Calculated properties

Calculations on the reaction CHCHCHC(CH)CHC* + O* → CCHCHC(CH)CHC* + OH* on Rh(111) with r²SCAN+rVV10//rev-vdW-DF2 (remark: not checked against measurements; the slab's lower magnetic state isn't used) yield a reaction energy with each species adsorbed separately of 0.08 eV.
Calculations on an O atom (bonded to 3 In and 1 Zn at 2.05 to 2.20 Å) in In-Zn-O in the amorphous phase (In:Zn at. ratio 1:2) (defect-free quenched configuration #2) with r2SCAN meta-GGA (remark: such values missed their lab check; a learned potential made the glass) yield a ¹⁷O quadrupole coupling C_Q (eQV_zz/h) of 2.23 MHz and an EFG asymmetry parameter η of 0.77.
With transition-state theory on HSE06-D3(BJ)//r²SCAN+rVV10, we obtain for the etch step Cl2(g) → Cl (on a further Si) + Cl (on a further Si), with the surface's Si-Si and Si-Si parted (the first reaction of Cl2 near the Si-Si back bond of (*Si)SiCl3; once the site has reacted with 2 HCl) on Si(111), with one H on each top Si atom (1.15 nm² cell) (remark: r2SCAN+rVV10 missed its lab check on barriers; another bond may react more easily; its electronic state is in doubt) a log10 of the reaction rate per free site (s⁻¹) from the gas at 1 Torr and 25 °C of -10.1, a log10 of the reaction rate per free site (s⁻¹) from the gas at 1 Torr and 250 °C of -4.4, a log10 of the reaction rate per free site (s⁻¹) from the gas at 1 Torr and 600 °C of -1.1, a log10(k/s⁻¹) from the adsorbed state at 25 °C of -5.1, a log10(k/s⁻¹) from the adsorbed state at 250 °C of 2.4 and a log10(k/s⁻¹) from the adsorbed state at 600 °C of 6.4.
Calculations on a 6-layer stack of InSe in AbbA BccB AbbA BccB AbbA BccB stacking (bottom-up stacking notation, uppercase anions) with rev-vdW-DF2 with spin-orbit coupling (remark: not checked against measurements) yield a proportion of the valence-band-edge state localised in layer 6 from the bottom of 8 %, a CBM energy at the Γ point referenced to the top-surface vacuum level of -5.083 eV, a CBM weight on layer 1 from the bottom of 14 %, a CBM weight on layer 2 from the bottom of 18 %, a CBM weight on layer 3 from the bottom of 18 % and a CBM weight on layer 4 from the bottom of 19 %.
With r²SCAN+rVV10, we obtain for the etch step (*Ge)2(*GeH)SiF + HF(g) + H2O(g) → (*Ge)2SiF2 + *GeH2 + H2O(g) (HF breaking the Si-Ge dimer bond, with H2O as the proton's relay) on (100)-(2×1) Si₀.₅Ge₀.₅ with one H on each dimer atom (Si site with initial d(Si–F) = 1.61 Å and d(Si–Ge) = 2.38, 2.39, 2.45 Å, 1.22 nm² supercell) (remark: this method missed its lab check on barriers; a higher saddle may lie on the way; a lower path may exist; one random arrangement of the alloy; the saddle covers only a later part of the step) a reaction barrier with respect to the adsorbed reactant of 0.83 eV and a TS energy relative to separated reactants of -0.06 eV.
Calculations on the point defect Al_Zr in monoclinic ZrO₂ (net spin moment: 2 μB for charge +1, 1 μB for charge 0) with r2SCAN meta-GGA (remark: the same atoms are lower as another defect; such values missed their lab check) yield an effective phonon frequency ħΩ for charge state +1 in the +1/0 configuration coordinate diagram of 30 meV, an energy released on relaxing charge state 0 from the equilibrium geometry of charge state +1 to its own of 0.77 eV, a Huang-Rhys parameter for charge state 0, from the relaxed geometry of charge state +1 of 16, an effective phonon frequency ħΩ for charge state 0 in the +1/0 configuration coordinate diagram of 38 meV and a photoluminescence linewidth at 0 K for recombination of a conduction-band electron with the defect in charge state +1 of 0.45 eV.
Calculations on the reaction Ru(dmbd)(CO)3 → Ru(dmbd)(CO)2* + CO (Ru(dmbd)(CO)3 = tricarbonyl(2,3-dimethylbutadiene)ruthenium) on β-Si₃N₄(0001) surface terminated with 6.0 OH nm⁻² and 6.0 NH nm⁻² (1.50 nm² periodic slab model) with r²SCAN+rVV10 (remark: the slab has a lower form) yield a Ru–O separation at the saddle point for the bond that forms of 2.63 Å, a d_TS(Ru–C) of the bond cleaved in the reaction of 2.64 Å, a lower bound on the imaginary frequency of the transition state of 75 cm⁻¹ and a ZPE correction to E_TS (reference: separated reactants) of -0.03 eV.
Calculations on the gas-phase dissociation TaH2Cl3 → TaH2Cl2 + Cl with PBE0-D3(BJ)//ωB97X-D3(BJ) (remark: not checked against measurements) yield a ΔE_diss(0 K) of 4.20 eV.
Calculations on the point defect Pdᵢ in h-BN with DD-RSH-CAM (remark: a lower state may be missing; less sure for a partly filled d or f shell; this method missed its lab check) yield a (2+/+) defect level above the top of the valence band of 0.69 eV, a (2+/+) defect level below the bottom of the conduction band of 6.04 eV, a (+/0) defect level above the top of the valence band of 2.41 eV, a (+/0) defect level below the bottom of the conduction band of 4.32 eV, a (0/2-) defect level above the top of the valence band of 6.02 eV and a (0/2-) defect level below the bottom of the conduction band of 0.71 eV.
Calculations on a pair of neutral Xe and Hf atoms in vacuum (unrestricted formalism, lowest electronic state obtained) with scalar-relativistic PBE0 (remark: unlike r2SCAN's) yield a net number of unpaired electrons at 0.45 Å of 2, a net number of unpaired electrons at 1.5 Å of 2 and a net number of unpaired electrons at 1.6 Å of 2.
With HISS, we obtain for an O vacancy near the interface of amorphous Al2O3 on β-Ga2O3(-201) (1.9 Å into the amorphous Al2O3 from interface 2, at a site bonded to 3 Al) (remark: one site in one model; a metastable level in HSE06; the same calculation in HSE06 missed its lab check) a (+1/0) trap energy level above the β-Ga₂O₃ valence band (E_T − E_V) of 4.84 eV.
With r²SCAN-D4/SMD//B3LYP-D4 with no outer waters, we obtain for the reaction of [Ni(H₂O)₆]²⁺ with NO₃⁻ in water to give [Ni(NO₃)(H₂O)₅]⁺ and H₂O (ligand, in any protonation state: nitrate) (remark: the same calculation in ωB97M-V/SMD missed its lab check; the method's mean absolute error on like measurements is 8.8 log units) a log10 of the complex formation constant at 25 °C of 3.9.
Calculations on a Cl atom (bonded to Al) of intact adsorbed AlCl on bare Cu(111) (coverage 1.14 per nm²) with r²SCAN ΔSCF on r²SCAN+rVV10 geometries (remark: its lab check passed, but had no case like this) yield a Cl 2p3/2 core-level binding energy (CLBE, Fermi-level reference, aligned to one measured peak) of 199.06 eV.
With r2SCAN meta-GGA, we obtain for the Ru vacancy at the unstable stacking fault for 1/3[1̄21̄0](101̄0) slip in Ru in P6₃/mmc, no. 194 (remark: not checked against measurements) an E_seg at the site nearest the fault plane, negative for binding of -0.400 eV and a segregation energy at the lowest-energy site near the fault (negative = bound) of -0.548 eV.
With DD-PBE0 on HSE06 geometries, we obtain for C_O-Ga_Si in quartz (SiO₂) in P3₂21, no. 154 (charge 0, spin 1/2, about C1 symmetry, nucleus: Ga with 2 O at 1.75 to 1.77 Å and 1 C at 1.89 Å, part of the defect, 1.89 Å from the atom with the most spin) a nuclear quadrupole coupling constant (NQCC) of gallium-69 of 118 MHz and a Voronoi spin population of the atom of 0.004 electrons.
With r2SCAN meta-GGA, we obtain for polar orthorhombic (Pca21) HfO2 with Y on 3.12% of the cation sites, Sc on 3.12% of the cation sites and compensating vacancies on 1.56% of the O sites (stress-free, one quasi-random Hf30YScO63 cell, uniform polarization reversal with oxygen crossing the cation planes, through Pbcm) (remark: the same calculation in r2SCAN+rVV10 missed its lab check; real films switch at far lower fields) an intrinsic E_c from the steepest slope of the path (forward) of 19.0 MV/cm and an intrinsic coercive field for backward switching, from the steepest slope of the energy path of 19.0 MV/cm.